First-principles data

compound	symmetry	system	method	remark	result	expt.
TiCr2Pd9	P4/mmm	-	DFT-LDA	doubtful: it includes the strain energy of another functional's geometry	formation energy per atom -0.22 eV/atom	-
L12 PdCu3	Pm-3m	-1.5% uniaxial strain along [110]	HSE06 hybrid DFT	-	computed electronic band gap 0.00 eV	unstrained PdCu3 (Fm-3m): band gap = 0 eV (a metal, no gap)
rhombohedral CSi₇Sn₈	R3m	under 1 GPa pressure	GFN1-xTB (tight binding)	-	average volume per atom 24.8 Å^3/atom	-
monoclinic S₈Sn₂TaZr	P2/m	(100) in-plane biaxial strain of +1.2%	r2SCAN+D3(BJ)	-	density of states within about 0.4 eV of the Fermi energy 0.202 states/eV per atom; ΔE vs. the undeformed cell 1.459 meV atom⁻¹; direction-averaged in-plane stress σ_ip (positive for tension) 0.899 GPa	-
rhombohedral Cd₅S₆SeZn₂	R3m	-	PET-OMAD-S (machine-learned potential)	-	modulus of rigidity (Hill average) 19.40 GPa; E_Hill 52.66 GPa; second-order elastic constant C11 91.04 GPa; second-order elastic constant C12 47.08 GPa; second-order elastic constant C13 43.10 GPa; second-order elastic constant C33 106.3 GPa	-
InAl5As5Sb	Cm	on the lattice of InAl5P5Sb	HSE06 hybrid DFT	-	computed smallest direct gap 1.653 eV	-
orthorhombic CrCu₃	Pmmn	(001) in-plane biaxial strain of -2%	PET-OMat-S (machine-learned potential)	-	average volume per atom 12.3 Å^3/atom	-
Ag2MoTe4	I-42m	-	M05-2X	-	computed electronic band gap 2.75 eV	-